Relaxed structures from a DFT study of a Si dangling bond (backed by two Si and one O) near the interface of Al2O3 on Si(001)

They can include metastable forms and reference structures, such as a clean host or a free molecule. Learned potentials proposed many of the starting structures, and made any amorphous part.

A reaction's end (Al54H7NO93Si104), relaxed in r2SCAN:
259
Lattice="10.8885 0 0 0 10.8885 0 0.0498 0.3116 31.9149" pbc="T T T"
O 1.459 4.251 0.027
O 4.043 7.097 0.103
Si 8.373 2.583 0.549
Si 0.243 5.299 0.522
Si 5.114 5.924 0.531
Si 6.01 10.432 0.492
Si 7.743 8.766 0.633
Si 10.7 0.441 0.679
Si 2.57 3.194 0.686
Si 3.049 8.258 0.709
Si 6.872 1.339 1.839
Si 1.39 6.964 1.801
Si 6.814 6.976 1.835
Si 1.44 1.553 1.949
Si 9.574 4.167 1.871
Si 9.5 9.697 1.879
Si 4.112 4.343 1.977
Si 4.319 9.68 1.996
Si 5.524 2.843 3.148
Si 2.85 0.16 3.227
Si 8.216 5.593 3.158
Si 0.044 8.317 3.168
Si 8.215 0.139 3.344
Si 0.017 2.858 3.316
Si 2.717 5.663 3.306
Si 5.552 8.271 3.369
Si 6.868 4.219 4.54
Si 1.429 9.676 4.545
Si 4.166 1.54 4.593
Si 1.393 4.25 4.637
Si 9.571 6.96 4.556
Si 9.577 1.502 4.678
Si 4.117 6.959 4.669
Si 6.892 9.645 4.702
Si 5.505 5.562 5.946
Si 0.084 0.127 5.959
Si 5.502 0.161 5.984
Si 2.783 2.878 5.96
Si 8.206 2.893 5.976
Si 0.034 5.615 5.968
Si 2.761 8.34 5.977
Si 8.26 8.287 6.006
Si 1.428 1.5 7.325
Si 6.863 1.522 7.349
Si 4.147 4.224 7.319
Si 9.574 4.248 7.336
Si 6.864 6.925 7.328
Si 1.414 6.965 7.336
Si 4.128 9.685 7.34
Si 9.623 9.668 7.337
Si 2.771 0.143 8.704
Si 8.251 0.147 8.684
Si 0.053 2.863 8.678
Si 5.491 2.882 8.697
Si 2.797 5.59 8.675
Si 8.223 5.593 8.708
Si 0.072 8.323 8.707
Si 5.505 8.308 8.679
Si 4.137 1.506 10.04
Si 1.427 4.225 10.026
Si 9.585 6.979 10.05
Si 6.885 9.669 10.037
Si 9.587 1.51 10.076
Si 6.86 4.235 10.06
Si 4.165 6.933 10.056
Si 1.417 9.671 10.085
Si 5.536 0.172 11.371
Si 2.771 2.85 11.393
Si 8.191 2.866 11.425
Si 0.066 5.605 11.362
Si 2.794 8.285 11.402
Si 8.227 8.318 11.435
Si 0.045 0.138 11.456
Si 5.557 5.611 11.45
Si 4.187 4.175 12.713
Si 9.548 4.295 12.703
Si 4.213 9.656 12.678
Si 1.418 1.509 12.795
Si 6.844 1.502 12.825
Si 1.423 6.92 12.757
Si 9.541 9.684 12.837
Si 6.928 6.966 12.866
Si 10.837 2.921 14.036
Si 2.843 5.519 14.026
Si 2.864 10.963 14.037
Si 0.04 8.272 14.115
Si 5.551 8.402 14.136
Si 8.161 0.165 14.246
Si 5.491 2.875 14.198
Si 8.314 5.589 14.243
Si 1.423 4.163 15.342
Si 4.192 6.935 15.313
Si 1.458 9.645 15.356
Si 4.091 1.431 15.535
Si 9.502 1.646 15.515
Si 6.878 4.24 15.584
Si 9.672 6.984 15.649
Si 6.801 9.722 15.699
Si 0.429 0.541 16.409
H 3.972 3.79 16.409
Si 2.106 2.218 16.538
Si 2.7 8.123 16.62
Si 0.536 5.8 16.742
Si 5.701 5.897 16.78
O 7.008 6.963 17.048
Si 8.076 8.181 16.97
Si 5.595 0.432 17.091
Si 7.982 2.731 17.052
N 4.301 4.338 17.196
O 1.626 6.974 17.179
O 6.955 1.407 17.517
H 3.5 4.681 17.728
H 0.118 0.266 17.84
H 4.785 3.724 17.847
O 3.586 8.745 17.807
O 2.166 2.341 18.205
O 0.421 5.037 18.196
H 5.262 6.089 18.156
O 8.561 8.795 18.384
O 8.309 3.338 18.494
O 5.185 0.393 18.733
Al 1.037 3.628 19.24
Al 1.608 0.856 19.285
O 1.503 10.033 19.295
Al 7.019 0.903 19.41
Al 3.721 8.305 19.47
O 8.779 0.627 19.608
O 2.5 4.665 19.575
O 5.437 7.676 19.631
O 0.336 2.053 19.684
Al 1.142 6.062 19.741
O 7.877 5.623 19.839
O 5.359 4.676 19.868
Al 8.646 9.653 19.931
Al 6.2 6.155 19.99
O 2.242 7.478 20.006
O 10.672 7.213 20.084
Al 7.645 3.784 20.161
O 6.573 2.313 20.315
O 6.905 10.186 20.321
Al 4.433 0.231 20.424
Al 0.847 8.787 20.363
O 2.888 1.081 20.507
Al 9.829 1.607 20.638
Al 3.86 4.432 20.636
O 0.283 4.685 20.573
Al 9.088 6.644 20.681
O 4.264 9.431 20.725
O 10.167 9.64 20.814
Al 6.025 8.738 20.984
O 8.072 8.125 21.086
O 9.08 3.146 21.173
O 4.118 3.04 21.674
O 6.095 6.601 21.773
O 5.23 0.745 21.931
O 3.373 5.514 22.028
O 10.613 0.94 22.053
Al 2.791 1.913 22.073
Al 5.848 2.51 22.076
O 6.931 4.056 22.057
Al 10.425 4.443 22.14
O 1.374 9.216 22.119
O 9.068 5.697 22.207
O 1.509 3.128 22.385
Al 10.639 10.043 22.526
O 6.217 9.146 22.748
Al 4.649 6.474 22.753
O 7.372 1.675 22.911
Al 8.209 8.451 22.889
Al 6.67 10.94 22.917
Al 8.322 3.127 22.989
Al 2.151 4.652 23.008
O 0.698 5.611 23.066
Al 7.214 5.585 23.085
O 9.995 8.312 23.187
O 2.166 0.897 23.345
O 3.984 7.973 23.265
O 8.353 10.223 23.257
Al 2.43 8.777 23.413
Al 0.414 1.811 23.53
O 10.064 3.18 23.459
O 5.306 2.738 23.985
O 5.479 5.575 23.988
Al 10.902 7.003 23.959
O 7.651 7.154 23.954
O 7.948 4.365 24.309
Al 4.983 9.185 24.283
O 10.745 10.83 24.253
O 2.992 4.123 24.438
O 5.739 10.835 24.51
O 1.469 7.846 24.579
Al 4.753 4.211 24.718
O 3.207 9.767 24.726
Al 9.13 10.49 24.846
Al 2.152 0.45 25.099
Al 5.08 1.429 25.103
O 1.039 2.062 25.311
O 10.247 6.171 25.367
Al 8.869 5.07 25.596
Al 7.397 7.681 25.645
O 3.45 1.581 25.711
O 5.711 8.294 25.651
O 8.55 9.051 25.707
Al 2.314 3.167 25.868
O 8.559 0.618 26.192
Al 2.005 8.444 26.204
O 7.715 6.103 26.448
O 1.437 10.225 26.438
O 4.492 4.349 26.495
O 1.848 4.924 26.547
O 5.878 2.022 26.577
O 9.871 4.23 26.814
O 3.472 7.442 26.764
Al 0.281 5.751 26.92
Al 3.388 5.709 27.071
Al 7.359 1.378 27.187
O 0.804 7.527 27.187
Al 5.187 8.115 27.423
Al 8.227 9.755 27.372
O 2.73 2.902 27.745
Al 4.726 2.87 27.687
O 7.248 8.294 27.69
Al 0.409 10.867 27.744
Al 9.676 2.985 27.998
O 9.938 9.727 27.963
O 7.965 2.656 28.184
Al 7.615 6.593 28.175
O 7.053 10.893 28.223
O 10.616 1.524 28.338
O 5.654 6.546 28.267
O 4.68 9.433 28.38
O 9.441 6.888 28.527
Al 10.645 8.136 28.488
O 0.519 5.23 28.686
O 4.428 1.359 28.78
Al 1.907 4.199 28.895
O 3.316 5.285 28.855
O 1.798 10.941 28.931
Al 2.699 1.545 28.954
O 5.602 3.781 28.963
Al 5.453 10.759 29.123
O 7.962 5.231 29.298
Al 5.003 5.405 29.422
Al 7.284 3.644 29.537
Al 9.814 5.414 29.621
O 9.909 3.52 29.687
O 1.644 2.692 29.905
O 0.568 8.58 29.892
Al 10.847 2.076 30.185
Al 1.407 9.942 30.375
O 5.708 10.922 30.84
O 0.396 0.427 31.029
O 5.537 5.557 31.035
O 7.539 3.164 31.158
O 10.296 6.022 31.168
H 8.211 8.701 31.163
H 3.439 2.887 31.521
O 2.635 9.621 31.494
O 9.79 1.987 31.882

A reaction's end (Al54H7NO93Si104), relaxed in r2SCAN:
259
Lattice="10.8885 0 0 0 10.8885 0 0.0498 0.3116 31.9149" pbc="T T T"
O 1.466 4.251 0.018
O 4.045 7.09 0.1
Si 0.248 5.296 0.52
Si 5.116 5.919 0.531
Si 6.013 10.427 0.49
Si 8.373 2.577 0.55
Si 7.745 8.76 0.627
Si 10.701 0.434 0.679
Si 2.573 3.191 0.68
Si 3.052 8.252 0.706
Si 6.876 1.33 1.84
Si 1.395 6.958 1.8
Si 6.819 6.97 1.831
Si 1.444 1.548 1.943
Si 9.581 4.16 1.868
Si 9.502 9.688 1.876
Si 4.115 4.335 1.975
Si 4.323 9.673 1.993
Si 5.526 2.833 3.144
Si 2.855 0.153 3.221
Si 8.222 5.585 3.151
Si 0.046 8.308 3.165
Si 8.218 0.128 3.344
Si 0.023 2.85 3.314
Si 2.72 5.655 3.304
Si 5.556 8.262 3.365
Si 6.876 4.208 4.529
Si 1.434 9.668 4.537
Si 4.17 1.53 4.59
Si 1.398 4.24 4.636
Si 9.573 6.949 4.554
Si 9.584 1.492 4.673
Si 4.123 6.95 4.665
Si 6.895 9.633 4.702
Si 5.514 5.548 5.934
Si 0.091 0.116 5.952
Si 5.504 0.15 5.981
Si 2.788 2.867 5.958
Si 8.211 2.882 5.968
Si 0.037 5.606 5.965
Si 2.765 8.332 5.969
Si 8.262 8.272 6.006
Si 1.434 1.487 7.322
Si 6.871 1.51 7.342
Si 4.162 4.213 7.31
Si 9.578 4.234 7.331
Si 6.865 6.904 7.326
Si 1.419 6.959 7.328
Si 4.129 9.675 7.336
Si 9.631 9.655 7.327
Si 2.774 0.13 8.706
Si 8.261 0.133 8.671
Si 0.057 2.85 8.672
Si 5.5 2.866 8.692
Si 2.811 5.585 8.655
Si 8.226 5.572 8.708
Si 0.077 8.315 8.703
Si 5.501 8.288 8.67
Si 4.148 1.49 10.037
Si 1.448 4.217 9.996
Si 9.59 6.965 10.039
Si 6.894 9.645 10.009
Si 9.597 1.489 10.072
Si 6.869 4.207 10.065
Si 4.154 6.928 10.059
Si 1.415 9.663 10.091
Si 5.551 0.134 11.347
Si 0.098 5.598 11.328
Si 2.774 2.844 11.375
Si 8.202 2.826 11.43
Si 5.554 5.596 11.433
Si 2.777 8.277 11.42
Si 8.231 8.308 11.421
Si 0.049 0.129 11.473
Si 9.612 4.262 12.647
Si 4.184 4.17 12.697
Si 4.213 9.653 12.674
Si 6.855 1.43 12.82
Si 1.433 1.514 12.797
Si 1.392 6.915 12.782
Si 6.928 6.951 12.838
Si 9.533 9.666 12.847
Si 2.835 5.513 14.017
Si 2.9 10.997 14.038
Si 5.495 2.829 14.128
Si 10.866 2.925 14.055
Si 8.376 5.568 14.134
Si 5.534 8.372 14.123
Si 10.878 8.262 14.17
Si 8.159 10.988 14.299
Si 4.166 6.923 15.314
Si 1.47 9.673 15.316
Si 7.003 4.133 15.371
Si 1.445 4.196 15.369
Si 4.122 1.488 15.55
Si 9.536 1.613 15.523
Si 9.575 6.929 15.695
Si 6.752 9.628 15.753
Si 0.515 0.59 16.404
Si 5.732 5.663 16.505
Si 2.182 2.299 16.569
Si 2.681 8.177 16.616
Si 0.52 5.834 16.753
Si 8.001 2.705 17.022
Si 5.59 0.428 17.093
O 1.54 7.081 17.14
Si 7.872 7.977 17.078
N 4.802 4.426 17.277
O 6.764 6.734 17.322
O 6.96 1.395 17.499
H 0.189 0.291 17.827
H 5.331 3.739 17.801
H 3.993 4.639 17.841
O 3.539 8.845 17.807
H 3.999 6.567 18.133
O 2.193 2.39 18.236
O 0.455 5.082 18.214
O 8.418 8.655 18.443
O 8.269 3.369 18.453
H 3.469 6.247 18.543
O 5.193 0.399 18.741
Al 1.601 0.881 19.279
Al 1.046 3.65 19.251
O 1.467 10.063 19.312
Al 7.006 0.905 19.412
Al 3.72 8.291 19.445
O 8.767 0.61 19.583
O 2.489 4.685 19.634
O 5.454 7.682 19.607
O 0.322 2.073 19.667
Al 1.124 6.077 19.782
O 5.367 4.772 19.88
O 7.911 5.625 19.876
Al 8.613 9.622 19.938
Al 6.255 6.202 20.042
O 2.221 7.508 20.018
Al 7.652 3.792 20.149
O 10.666 7.231 20.12
O 6.566 2.333 20.302
Al 4.417 0.227 20.423
Al 0.838 8.809 20.375
O 6.896 10.193 20.352
O 2.88 1.088 20.51
Al 9.82 1.596 20.62
Al 3.881 4.464 20.649
O 0.247 4.696 20.575
Al 9.104 6.645 20.728
O 4.255 9.422 20.713
O 10.138 9.643 20.814
Al 6.002 8.742 20.996
O 8.064 8.118 21.114
O 9.066 3.131 21.162
O 4.121 3.057 21.667
O 6.093 6.646 21.801
O 5.219 0.753 21.925
O 10.612 0.944 22.039
O 3.382 5.531 22.049
Al 2.788 1.932 22.069
Al 5.844 2.52 22.072
O 6.926 4.071 22.063
O 1.357 9.235 22.13
Al 10.437 4.437 22.158
O 9.075 5.692 22.249
O 1.503 3.148 22.378
Al 10.616 10.051 22.526
Al 4.648 6.493 22.777
O 6.204 9.157 22.76
O 7.361 1.682 22.901
Al 8.193 8.46 22.909
Al 6.659 10.948 22.912
Al 8.316 3.133 22.981
Al 2.156 4.663 23.013
O 0.703 5.62 23.071
Al 7.214 5.588 23.111
O 9.983 8.319 23.196
O 2.163 0.919 23.347
O 3.973 7.989 23.279
O 8.344 10.234 23.261
Al 2.417 8.792 23.42
Al 0.405 1.805 23.53
O 10.057 3.174 23.458
O 5.3 2.746 23.985
O 5.48 5.584 24.003
Al 10.891 7.008 23.964
O 7.645 7.16 23.975
O 10.73 10.85 24.249
O 7.942 4.358 24.322
Al 4.974 9.201 24.293
O 2.99 4.125 24.441
O 5.734 10.848 24.512
O 1.458 7.857 24.584
Al 4.75 4.216 24.724
O 3.198 9.785 24.729
Al 9.119 10.506 24.85
Al 2.15 0.464 25.103
Al 5.076 1.441 25.106
O 1.034 2.069 25.315
O 10.24 6.172 25.371
Al 8.861 5.073 25.606
O 3.447 1.592 25.721
Al 7.39 7.691 25.664
O 5.701 8.305 25.66
O 8.54 9.066 25.711
Al 2.305 3.176 25.873
O 8.557 0.634 26.198
Al 1.992 8.45 26.209
O 1.425 10.232 26.437
O 4.484 4.357 26.501
O 1.84 4.933 26.541
O 7.709 6.106 26.457
O 5.874 2.034 26.579
O 9.865 4.234 26.823
O 3.462 7.448 26.77
Al 0.275 5.754 26.924
Al 3.376 5.714 27.075
Al 7.353 1.387 27.192
O 0.793 7.531 27.191
Al 5.174 8.12 27.428
Al 8.222 9.763 27.378
Al 4.718 2.876 27.689
O 7.247 8.297 27.692
Al 0.401 10.87 27.747
O 2.719 2.912 27.753
Al 9.671 2.988 28.006
O 9.931 9.731 27.971
O 7.959 2.661 28.194
Al 7.609 6.597 28.184
O 7.045 10.898 28.222
O 10.61 1.526 28.345
O 5.648 6.554 28.275
O 4.672 9.438 28.386
O 9.434 6.891 28.536
Al 10.637 8.139 28.494
O 0.516 5.233 28.689
O 4.421 1.363 28.78
Al 1.901 4.202 28.915
O 3.308 5.291 28.861
O 1.795 10.942 28.93
Al 2.693 1.547 28.955
O 5.595 3.785 28.965
Al 5.447 10.764 29.124
O 7.957 5.233 29.306
Al 4.996 5.409 29.424
Al 7.275 3.648 29.544
Al 9.81 5.415 29.626
O 9.908 3.522 29.694
O 1.64 2.689 29.913
O 0.567 8.579 29.895
Al 10.842 2.073 30.189
Al 1.409 9.94 30.375
O 5.708 10.926 30.84
O 0.396 0.422 31.029
O 5.539 5.551 31.036
O 7.536 3.161 31.162
O 10.298 6.024 31.171
H 8.213 8.696 31.156
H 3.445 2.885 31.516
O 2.638 9.616 31.491
O 9.789 1.979 31.881

A reaction's end (Al54H7NO93Si104), relaxed in r2SCAN:
259
Lattice="10.8885 0 0 0 10.8885 0 0.0498 0.3116 31.9149" pbc="T T T"
O 1.458 4.251 0.028
O 4.042 7.097 0.103
Si 8.372 2.583 0.549
Si 0.242 5.299 0.522
Si 5.113 5.925 0.531
Si 6.01 10.432 0.492
Si 7.743 8.765 0.634
Si 10.7 0.441 0.679
Si 2.569 3.194 0.687
Si 3.049 8.258 0.709
Si 6.872 1.339 1.84
Si 1.39 6.965 1.802
Si 6.814 6.976 1.836
Si 1.439 1.553 1.949
Si 9.573 4.167 1.871
Si 9.5 9.697 1.879
Si 4.112 4.343 1.977
Si 4.318 9.68 1.997
Si 5.523 2.843 3.148
Si 2.85 0.159 3.228
Si 8.215 5.593 3.158
Si 0.044 8.317 3.168
Si 8.215 0.139 3.344
Si 0.017 2.858 3.317
Si 2.716 5.663 3.306
Si 5.551 8.271 3.369
Si 6.867 4.219 4.54
Si 1.428 9.676 4.546
Si 4.166 1.54 4.593
Si 1.393 4.25 4.638
Si 9.57 6.96 4.557
Si 9.577 1.502 4.678
Si 4.117 6.959 4.67
Si 6.891 9.645 4.702
Si 5.505 5.562 5.946
Si 0.083 0.127 5.959
Si 5.501 0.161 5.985
Si 2.782 2.877 5.96
Si 8.206 2.893 5.976
Si 0.033 5.615 5.968
Si 2.761 8.34 5.977
Si 8.26 8.287 6.007
Si 1.427 1.499 7.325
Si 6.863 1.521 7.35
Si 4.147 4.224 7.32
Si 9.574 4.248 7.337
Si 6.864 6.925 7.328
Si 1.413 6.965 7.336
Si 4.127 9.685 7.34
Si 9.622 9.668 7.337
Si 2.77 0.143 8.704
Si 8.25 0.147 8.684
Si 0.052 2.863 8.679
Si 5.49 2.882 8.697
Si 2.796 5.59 8.675
Si 8.222 5.592 8.708
Si 0.071 8.323 8.707
Si 5.504 8.307 8.679
Si 4.136 1.506 10.039
Si 1.425 4.225 10.026
Si 9.584 6.979 10.049
Si 6.884 9.669 10.037
Si 9.586 1.51 10.077
Si 6.859 4.234 10.061
Si 4.164 6.933 10.056
Si 1.416 9.671 10.085
Si 5.535 0.172 11.371
Si 2.769 2.849 11.392
Si 8.189 2.865 11.426
Si 0.064 5.605 11.362
Si 2.793 8.285 11.402
Si 8.226 8.317 11.435
Si 0.044 0.137 11.456
Si 5.556 5.611 11.45
Si 4.186 4.174 12.713
Si 9.547 4.294 12.704
Si 4.212 9.655 12.678
Si 1.417 1.509 12.795
Si 6.843 1.501 12.826
Si 1.421 6.919 12.757
Si 9.539 9.684 12.838
Si 6.927 6.965 12.866
Si 10.836 2.92 14.036
Si 2.841 5.518 14.024
Si 2.862 10.962 14.037
Si 0.038 8.271 14.116
Si 5.549 8.401 14.135
Si 8.159 0.163 14.247
Si 5.49 2.874 14.198
Si 8.312 5.588 14.243
Si 1.422 4.162 15.342
Si 4.189 6.934 15.311
Si 1.457 9.645 15.357
Si 4.09 1.43 15.534
Si 9.501 1.646 15.515
Si 6.876 4.241 15.585
Si 9.67 6.983 15.651
Si 6.8 9.719 15.7
Si 0.428 0.54 16.41
H 3.971 3.79 16.407
Si 2.106 2.217 16.538
Si 2.699 8.122 16.62
Si 0.535 5.799 16.743
Si 5.695 5.897 16.782
Si 8.073 8.177 16.972
Si 5.595 0.431 17.09
Si 7.981 2.731 17.051
O 7.005 6.958 17.055
N 4.299 4.336 17.195
O 1.624 6.974 17.179
O 6.954 1.407 17.516
H 3.5 4.68 17.729
H 0.117 0.266 17.841
H 4.782 3.72 17.847
O 3.586 8.745 17.806
O 2.166 2.341 18.205
O 0.421 5.036 18.196
H 5.242 6.103 18.151
O 8.559 8.794 18.385
O 8.309 3.338 18.492
O 5.185 0.392 18.733
Al 1.039 3.628 19.24
Al 1.609 0.856 19.285
O 1.505 10.033 19.295
Al 7.02 0.903 19.409
Al 3.723 8.305 19.468
O 8.78 0.628 19.607
O 2.502 4.666 19.574
O 5.44 7.678 19.629
O 0.338 2.053 19.684
Al 1.144 6.062 19.741
O 7.878 5.624 19.838
O 5.362 4.678 19.864
Al 8.647 9.654 19.93
Al 6.202 6.157 19.989
O 2.244 7.478 20.006
O 10.673 7.213 20.084
Al 7.645 3.785 20.16
O 6.573 2.313 20.314
O 6.906 10.187 20.322
Al 4.433 0.231 20.423
Al 0.849 8.787 20.362
O 2.889 1.081 20.507
Al 9.829 1.608 20.637
Al 3.862 4.433 20.634
O 0.286 4.685 20.574
Al 9.089 6.645 20.681
O 4.265 9.431 20.725
O 10.168 9.641 20.812
Al 6.026 8.738 20.984
O 8.072 8.126 21.086
O 9.08 3.146 21.172
O 4.12 3.041 21.672
O 6.096 6.602 21.772
O 5.231 0.745 21.931
O 3.374 5.514 22.027
O 10.613 0.94 22.052
Al 2.794 1.913 22.073
Al 5.849 2.51 22.076
O 6.932 4.057 22.056
Al 10.426 4.444 22.139
O 1.375 9.216 22.118
O 9.069 5.698 22.207
O 1.512 3.127 22.386
Al 10.64 10.043 22.525
O 6.218 9.146 22.748
Al 4.649 6.474 22.752
O 7.372 1.675 22.91
Al 8.209 8.452 22.89
Al 6.67 10.941 22.918
Al 8.323 3.128 22.988
Al 2.152 4.652 23.007
O 0.699 5.611 23.065
Al 7.214 5.586 23.084
O 9.996 8.312 23.186
O 2.168 0.896 23.344
O 3.985 7.973 23.265
O 8.354 10.224 23.257
Al 2.43 8.777 23.413
Al 0.416 1.813 23.528
O 10.065 3.181 23.458
O 5.306 2.739 23.984
O 5.48 5.576 23.987
Al 10.902 7.004 23.959
O 7.652 7.155 23.954
O 7.949 4.365 24.308
Al 4.983 9.185 24.284
O 10.746 10.83 24.253
O 2.992 4.125 24.438
O 5.738 10.835 24.509
O 1.47 7.846 24.579
Al 4.754 4.211 24.717
O 3.207 9.766 24.728
Al 9.132 10.49 24.846
Al 2.151 0.45 25.099
Al 5.081 1.43 25.103
O 1.04 2.063 25.309
O 10.248 6.171 25.367
Al 8.869 5.071 25.596
Al 7.399 7.682 25.645
O 3.45 1.581 25.711
O 5.712 8.295 25.651
O 8.552 9.051 25.707
Al 2.315 3.168 25.867
O 8.559 0.617 26.193
Al 2.006 8.446 26.203
O 7.716 6.103 26.448
O 1.437 10.227 26.438
O 4.493 4.35 26.495
O 1.849 4.924 26.549
O 5.879 2.023 26.577
O 9.871 4.23 26.814
O 3.473 7.443 26.764
Al 0.282 5.753 26.92
Al 3.389 5.709 27.07
Al 7.36 1.378 27.187
O 0.805 7.528 27.187
Al 5.188 8.116 27.423
Al 8.228 9.756 27.372
O 2.731 2.902 27.745
Al 4.727 2.871 27.687
O 7.249 8.294 27.69
Al 0.409 10.867 27.745
Al 9.676 2.986 27.999
O 9.939 9.728 27.964
O 7.965 2.657 28.184
Al 7.616 6.594 28.175
O 7.054 10.893 28.223
O 10.617 1.525 28.338
O 5.655 6.547 28.267
O 4.681 9.434 28.379
O 9.441 6.889 28.527
Al 10.646 8.137 28.487
O 0.519 5.231 28.686
O 4.429 1.36 28.781
Al 1.908 4.199 28.893
O 3.317 5.285 28.855
O 1.799 10.942 28.932
Al 2.7 1.545 28.955
O 5.603 3.782 28.963
Al 5.453 10.759 29.123
O 7.962 5.232 29.299
Al 5.004 5.406 29.422
Al 7.285 3.644 29.537
Al 9.815 5.415 29.621
O 9.909 3.521 29.688
O 1.645 2.693 29.904
O 0.569 8.581 29.892
Al 10.848 2.077 30.185
Al 1.407 9.942 30.376
O 5.708 10.922 30.84
O 0.396 0.428 31.03
O 5.537 5.558 31.036
O 7.539 3.164 31.158
O 10.296 6.023 31.169
H 8.21 8.701 31.163
H 3.438 2.886 31.522
O 2.634 9.622 31.495
O 9.79 1.988 31.882
